Calculated properties

| Compound | Symmetry | Case | Functional | Remark | Isotropic HFCC for lanthanum-139 [MHz] | ¹³⁹La dipolar hyperfine term A_dip (A∥ = A_iso + 2A_dip) [MHz] |
|---|---|---|---|---|---|---|
| hexagonal La2O3 | P-3m1, #164 | Cr atom occupying a La lattice site, charge 0, spin 3/2, about Cs symmetry, nucleus: La with 7 O at 2.37 to 2.78 Å, 3.9 Å from the atom with the most spin, mean of 2 alike | DD-PBE0 on HSE06 geometries | hardly checked against measurements for such a metal; the isotropic part lacks core polarization | -1.31 | -0.26 |